crystal & symmetry & case & theory & remark & specific surface energy [J/m²] \\
\hline
BaPb3 (0001) surface & R-3m, no. 166 & 5.7-Å-thick slab & MACE-MPA-0 (machine-learned potential) & - & 0.3 \\
Sc4TiIr5 (110) surface & P4/mmm, no. 123 & 4.4-Å-thick slab & r2SCAN+SOC & doubtful: it includes the strain energy of another functional's geometry & 1.9 \\
Ta4NbW5 & P4/mmm & (110) surface, 9.1 Å film & r2SCAN+SOC & doubtful: it includes the strain energy of another functional's geometry & 3.0 \\
HgZn2S2Se & P3m1 & (11-20) surface, 6.0 Å film & SCAN+rVV10 & doubtful: it includes the strain energy of another functional's geometry & 0.5 \\
Mg3Au2Zn & P4/mmm & (101) surface, 9.4 Å film & HSE06 & doubtful: it includes the strain energy of another functional's geometry & 1.1 \\
Ir5Pt (101) surface & P4/mmm, no. 123 & 10.6-Å-thick slab & HISS & doubtful: it includes the strain energy of another functional's geometry & 3.0 \\
RuCu2Al3 (110) surface & P4/mmm, no. 123 & 12.8-Å-thick slab & PBEsol & - & 1.6 \\
BaCrS3 (10-10) surface & P63/mmc, no. 194 & 11.4-Å-thick slab & r2SCAN & doubtful: it includes the strain energy of another functional's geometry & 0.3 \\
Ca3Pt4Si2 (010) surface & C2/m, no. 12 & 6.4-Å-thick slab & PBEsol & - & 1.2 \\
Nb5WMn4 & P4/mmm & (110) surface, 6.5 Å film & PBEsol & - & 2.9 \\
AgAlS2 (010) surface & Pna21, no. 33 & 7.9-Å-thick slab & r2SCAN & - & 0.5 \\
ZnGeN2 (11-20) surface & R3m, no. 160 & 4.8-Å-thick slab & LDA & doubtful: it includes the strain energy of another functional's geometry & 1.6 \\
SnSTe (110) surface & Imma, no. 74 & 11.1-Å-thick slab & PBEsol & - & 0.3 \\
ScAuIn (11-20) surface & P-6m2, no. 187 & 7.0-Å-thick slab & HISS & doubtful: it includes the strain energy of another functional's geometry & 1.3 \\
Ba3Sr2Pd & Immm & (010) surface, 9.3 Å film & PET-OMat-S (machine-learned potential) & - & 0.3 \\
KCl2 (001) surface & C2/m, no. 12 & 8.8-Å-thick slab & HSE06 & - & 0.2 \\